Computed values

| Compound | Theory | Interfacial work of separation [J/m2] | Closest atomic contact across the interface [Å] | Interface dipole barrier [eV] |
|---|---|---|---|---|
| Cm InGa3N4(010) [wurtzite (11-20)] on Pnma SrCO3(001) | r2SCAN+rVV10 | 0.916 | 2.01 | 1.85 |
| R-3c Al2O3(0001) on P-3m1 Mg3Sb2(0001), fit 2 | r2SCAN+rVV10 | 2.57 | 2.19 | -1.57 |